First-principles data

interstitial sodium near the interface of SiO2 on Si3N4 (4.4 Å into the amorphous Si3N4 from interface 2, bonded to 4 N at charge +1, bonded to 4 N at charge -1) was studied in HSE (remark: one site in one model; a metastable level; this method missed its lab check), where its Fermi level above the amorphous Si3N4 VBM at which charge states +1 and 0 have equal formation energy equals 2.86 eV, its Ec − E(+1/0), amorphous Si3N4 equals 1.58 eV, its Fermi level above the amorphous SiO2 VBM at which charge states +1 and 0 have equal formation energy equals 5.20 eV, its Ec − E(+1/0), amorphous SiO2 equals 2.27 eV, its Fermi level above the amorphous Si3N4 VBM at which charge states 0 and -1 have equal formation energy equals 1.63 eV and its Ec − E(0/-1), amorphous Si3N4 equals 2.82 eV.

Within r²SCAN, an N vacancy near the interface of amorphous Al2O3 on amorphous Si3N4 (4.1 Å into the amorphous Si3N4 from interface 2, at a site bonded to 2 Si) (remark: one site in one model; one charge is only metastable; the glass itself may hold the carrier; its rebonding leaves an atom further out short of a bond; the same calculation in HSE06 missed its lab check) is found to have a Fermi level above the amorphous Si3N4 VBM at which charge states +2 and +1 have equal formation energy of -0.47 eV.